{"compound": "Zn3Ge2As4P2H4", "space_group": "I-42d", "method": "r²SCANh", "electronic permittivity": 8.23, "lowest optical vibration at Γ [cm⁻¹]": 40, "highest vibration at Γ, with the longitudinal shift [cm⁻¹]": 2271}
{"compound": "Ra8Hg4Sn3Bi", "space_group": "P4/mmm", "method": "r²SCAN", "theoretical band gap [eV]": 0.00}
{"compound": "PtHg4", "space_group": "#229", "system": "(211) slab", "method": "r²SCAN", "surface energy [J/m2]": 0.75}
{"compound": "Ba3Bi4", "space_group": "#43", "method": "r²SCAN+rVV10", "shear modulus [GPa]": 12, "Young's modulus [GPa]": 32}
{"compound": "AgBe3AlO5", "space_group": "#160", "method": "r²SCAN", "theoretical band gap [eV]": 2.66}
{"compound": "LiAsP2O7", "space_group": "#5", "method": "HSE06", "theoretical least direct gap [eV]": 5.52, "theoretical band gap with spin-orbit coupling [eV]": 5.36}
{"compound": "LuHfN2", "space_group": "#166", "method": "r²SCAN", "volume [Å³/atom]": 12.3}
{"compound": "KNa4Ca4V4O16F", "space_group": "#82", "method": "r²SCAN, quasi-harmonic to first order", "mean linear thermal expansion at 300 K by r2SCAN [10⁻⁶/K]": 16.5, "mean linear thermal expansion from 300 to 1000 K by r2SCAN [10⁻⁶/K]": 17.9, "mean Grüneisen parameter at 300 K by r2SCAN": 1.25, "thermal pressure coefficient at 300 K by r2SCAN [MPa/K]": 2.98}